Computed values

| compound | system | theory | remark | initial-state O 1s binding-energy shift (relative to its element's mean in the defect-free film) [eV] | initial-state O 1s binding-energy shift (relative to the same atom without the defect) [eV] |
|---|---|---|---|---|---|
| amorphous InGaZnO4 | O atom (bonded to 1 In, 1 Ga and 2 Zn; 3.98 Å from the defect) at an O vacancy holding one H (charge +1; as H on metal; the missing O was bonded to 2 Ga and 1 Zn; nearest metals Ga at 1.8 Å, Zn at 2.0 Å, Ga at 2.8 Å, Zn at 3.2 Å and In at 3.3 Å) | r²SCAN | not checked against measurements; a learned potential made the glass; without the cell's charged background, about 0.2 eV higher per unit of positive charge; with the core hole its sign may differ | 0.20 | 0.03 |